DFT results

[ωB97M-V//ωB97X-D3(BJ)] the gas-phase dissociation PMe2(OSiMe3) → PMe2 + OSiMe3 (remark: not checked against measurements): bond dissociation energy at 0 K = 4.33 eV
[CCSD(T)//ωB97X-D3(BJ)] reaction CHF2CHF(g) → CHF2CF(g) + H(g), parent molecule: 1,2,2-trifluoroethyl radical (remark: not checked against measurements): bond dissociation energy at 0 K = 4.02 eV
[r2SCAN-D4//ωB97X-D3(BJ)] the gas-phase dissociation Zr(NEt2)4 → Zr(NEt2)3 + NEt2 (remark: not checked against measurements): bond dissociation energy at 0 K = 3.46 eV
[PBE0-D3(BJ)//ωB97X-D3(BJ)] RuCl2(OH) → RuCl2 + OH (gas phase) (remark: not checked against measurements; a ground state's spin is unsure): bond dissociation energy at 0 K = 2.44 eV
[r2SCAN-D4//ωB97X-D3(BJ)] gas-phase dissociation dmp → CH2NMe2 + C2H4, parent molecule: 3-dimethylaminopropyl radical (remark: not checked against measurements): bond dissociation energy at 0 K = 0.68 eV
[ωB97M-V//ωB97X-D3(BJ)] gas-phase dissociation ZnPh2 → ZnPh + Ph (remark: not checked against measurements): bond dissociation energy at 0 K = 3.58 eV
[B2GP-PLYP-D3(BJ)//ωB97X-D3(BJ)] the gas-phase dissociation SrCl2 → SrCl + Cl (remark: not checked against measurements): bond dissociation energy at 0 K = 4.77 eV
[r2SCAN-D4//ωB97X-D3(BJ)] GeCl2(NH3) → GeCl2 + NH3 (gas phase) (remark: not checked against measurements): bond dissociation energy at 0 K = 0.89 eV
[B2GP-PLYP-D3(BJ)//ωB97X-D3(BJ)] the gas-phase dissociation Ru(C4H6)(CO)3 → Ru(CO)3 + 1,3-C4H6, ligand: butadiene (remark: not checked against measurements): bond dissociation energy at 0 K = 2.89 eV
[r2SCAN-D4//ωB97X-D3(BJ)] the gas-phase dissociation GaCl3(PH3) → GaCl2(PH3) + Cl (remark: not checked against measurements): bond dissociation energy at 0 K = 4.27 eV
[CCSD(T)//ωB97X-D3(BJ)] gas-phase dissociation AsMe2 → AsMe + CH3 (remark: not checked against measurements): bond dissociation energy at 0 K = 2.48 eV
[r2SCAN-D4//ωB97X-D3(BJ)] the gas-phase dissociation GaH3(OMe2) → GaH2(OMe2) + H (remark: not checked against measurements): bond dissociation energy at 0 K = 3.42 eV
[B2GP-PLYP-D3(BJ)//ωB97X-D3(BJ)] gas-phase dissociation SiH2(OEt)2 → SiH(OEt)2 + H (remark: not checked against measurements): bond dissociation energy at 0 K = 3.95 eV
[B2GP-PLYP-D3(BJ)//ωB97X-D3(BJ)] reaction TiOI2(g) → TiI2(g) + O(g) (remark: not checked against measurements): bond dissociation energy at 0 K = 6.86 eV
[ωB97M-V//ωB97X-D3(BJ)] gas-phase dissociation B(OiPr)3 → B(OiPr)2 + OiPr (remark: not checked against measurements): bond dissociation energy at 0 K = 5.90 eV
[CCSD(T)//ωB97X-D3(BJ)] reaction SiFClI2(g) → SiClI2(g) + F(g) (remark: not checked against measurements): bond dissociation energy at 0 K = 6.33 eV
[PBE0-D3(BJ)//ωB97X-D3(BJ)] RhF(CO)2 → RhF(CO) + CO (gas phase) (remark: not checked against measurements; a ground state's spin is unsure): bond dissociation energy at 0 K = 1.93 eV
[PBE0-D3(BJ)//ωB97X-D3(BJ)] the gas-phase dissociation Rh(PMe3) → Rh + PMe3 (remark: not checked against measurements; a ground state's spin is unsure; an atom's spin-orbit lowering may be too small): bond dissociation energy at 0 K = 2.16 eV
[r2SCAN-D4//ωB97X-D3(BJ)] reaction CFClBr(g) → CClBr(g) + F(g) (remark: not checked against measurements): bond dissociation energy at 0 K = 4.40 eV
[PBE0-D3(BJ)//ωB97X-D3(BJ)] gas-phase dissociation AlMe2(hfac) → AlMe2 + hfac, hfac: hexafluoroacetylacetonato (remark: not checked against measurements): bond dissociation energy at 0 K = 5.84 eV
[r2SCAN-D4//ωB97X-D3(BJ)] NbF5(AsH3) → NbF5 + AsH3 (gas phase) (remark: not checked against measurements): bond dissociation energy at 0 K = 0.34 eV
[B2GP-PLYP-D3(BJ)//ωB97X-D3(BJ)] reaction OBr2(g) → BrO(g) + Br(g) (remark: not checked against measurements): bond dissociation energy at 0 K = 1.31 eV
[ωB97M-V//ωB97X-D3(BJ)] reaction SnH(OH)2(g) → Sn(OH)2(g) + H(g) (remark: not checked against measurements): bond dissociation energy at 0 K = 0.91 eV
[r2SCAN-D4//ωB97X-D3(BJ)] reaction TaO(NH2)2(g) → Ta(NH2)2(g) + O(g) (remark: not checked against measurements): bond dissociation energy at 0 K = 8.50 eV
[B2GP-PLYP-D3(BJ)//ωB97X-D3(BJ)] gas-phase dissociation 1-C6H12 → CH3CH2CH2CHCHCH2 + H, parent molecule: 1-hexene (remark: not checked against measurements): bond dissociation energy at 0 K = 3.51 eV
[r2SCAN-D4//ωB97X-D3(BJ)] gas-phase dissociation SiMeBr2 → SiMeBr + Br (remark: not checked against measurements): bond dissociation energy at 0 K = 3.00 eV
[B2GP-PLYP-D3(BJ)//ωB97X-D3(BJ)] gas-phase dissociation GaCl(NEtMe) → GaCl + NEtMe (remark: not checked against measurements): bond dissociation energy at 0 K = 0.91 eV
[r2SCAN-D4//ωB97X-D3(BJ)] reaction CoCl2(PH3)(g) → CoCl(PH3)(g) + Cl(g) (remark: not checked against measurements): bond dissociation energy at 0 K = 3.39 eV
[ωB97M-V//ωB97X-D3(BJ)] reaction GaHBr(g) → GaBr(g) + H(g) (remark: not checked against measurements): bond dissociation energy at 0 K = 0.95 eV
[PBE0-D3(BJ)//ωB97X-D3(BJ)] reaction SF2Br(g) → SFBr(g) + F(g) (remark: not checked against measurements): bond dissociation energy at 0 K = 2.20 eV
[ωB97M-V//ωB97X-D3(BJ)] Sb(NH2)3 → Sb(NH2)2 + NH2 (gas phase) (remark: not checked against measurements): bond dissociation energy at 0 K = 2.91 eV
[PBE0-D3(BJ)//ωB97X-D3(BJ)] reaction OsOF3(g) → OsOF2(g) + F(g) (remark: not checked against measurements): bond dissociation energy at 0 K = 3.58 eV